crystal & space group & system & theory & remark & result \\
\hline
calcium monosilicide & Cmcm & missing Ca atom & r²SCAN & not checked against measurements; uses lower magnetic states in which it wasn't relaxed & a-axis migration volume 5.3 Å^3; Vineyard attempt frequency along a 10 THz; modulus of the transition state's imaginary vibrational frequency for the jump along the a axis 3.1 THz \\
gas-phase reaction Ru(CH2CHCHCH2)(CO)3 → Ru(CH2CHCHCH2)(CO)2 + CO & - & - & a collision-limit estimate on CCSD(T)//PBE0-D3(BJ) with Lindemann falloff & not checked against measurements & log10 of an upper bound on the rate constant in s⁻¹ at 300 °C, in 100 Pa of N₂ 3.5 \\
gaseous ScCl2(NEtMe) & - & name: dichloro(ethylmethylamido)scandium & ωB97M-V//ωB97X-D3(BJ) & - & N 2p contribution to the orbital from which the electron is removed in vertical ionisation 65 %; H 1s contribution to the orbital from which the electron is removed in vertical ionisation 13 %; Sc 3d contribution to the orbital from which the electron is removed in vertical ionisation 10 %; C 2p contribution to the orbital from which the electron is removed in vertical ionisation 7 %; fraction of the vertically ionized orbital outside the occupied free-atom shells 4 %; root-mean-square orbital radius r_rms of the electron removed by vertical ionization 1.6 angstrom \\
amorphous InGaZnO4 (cooled at 270 K/ps) & - & O atom (bonded to 3 Ga; 2.75 Å from the defect) at interstitial H (charge +1; as a hydroxyl; nearest metals Zn at 2.6 Å, In at 2.6 Å, In at 2.7 Å, Ga at 3.4 Å and Ga at 3.4 Å) & r²SCAN & not checked against measurements; a learned potential made the glass; without the cell's charged background, about 0.2 eV higher per unit of positive charge; with the core hole its sign may differ & initial-state oxygen 1s core-electron binding energy minus its mean value in the film without defects -0.34 eV; initial-state O 1s core-level binding energy shift relative to the same atom in the defect-free structure 0.08 eV \\
bare Si(100), with buckled dimers (p(2×2)) & - & C atom (bonded to O and Co; one of 2 alike) of intact adsorbed CoCp(CO)2, coverage 0.85 per nm² & HSE06 ΔSCF on r2SCAN+rVV10 geometries & not checked against measurements; partly dissociated, with a bond stretched by over 18%; less sure, as electrons probably drifted into a level that the hole pulls down & core-level C 1s binding-energy shift (relative to C bonded to O and Co in gaseous CoCp(CO)2) -0.55 eV \\
hydrolytic cleavage of the silicon–oxygen bond of the SiO₂ model compound Si(OSiH₃)₃-OH by H₃O⁺ in aqueous acid & - & 3 further explicit waters, etchant at 1 mol/L, associative path & ωB97M-V/SMD//B3LYP-D4 & this method missed its lab check; probably too high, as the hydronium must stay beside the bond & gas-phase electronic energy component of the Gibbs free energy of activation at 25 °C -37.2 kJ mol⁻¹; solvation part of ΔG_act (continuum model, T = 25 °C) 47.9 kJ mol⁻¹; ΔZPE term of the free-energy barrier ΔG‡ at 25 °C 9.4 kJ mol⁻¹; thermal enthalpy contribution to ΔG‡ at 25 °C -0.9 kJ mol⁻¹; activation entropy term −TΔS‡ at 25 °C 58.2 kJ mol⁻¹ \\
alpha-alumina & - & H interstitial defect, charge 0, spin 1/2, about S6 symmetry, nucleus: Al with 6 O at 1.89 to 1.97 Å and 1 H at 1.93 Å, 1.93 Å from the atom with the most spin, mean of 2 alike & HSE06 & this charge is never the stable one & ²⁷Al CQ 0.63 MHz; spin density integrated over the atom's Voronoi cell 0.003 electrons; PAW-sphere s spin population of the atom -0.003 electrons; d-projected spin magnetization within the atom's PAW sphere 0.006 electrons \\
clean monoclinic HfO₂(1̄11) slab & - & surface Hf atom (bonded to 6 O, and to O of the adsorbate; 1.3 Å below the adsorbate-free surface's top heavy atom; one of 2 alike) beside reacted HCOOH (split into CHO2 (on Hf) and H (on O)), coverage 0.76 per nm² & HSE06 ΔSCF on r2SCAN+rVV10 geometries & its lab check passed, but had no case like this; its calibration, in a metal, may not carry over; other products may be lower; less sure for a transition metal in a compound & Hf 4f7/2 core ionization energy (relative to the vacuum level of the surface with no adsorbate, calibrated using one experimental peak) 21.66 eV \\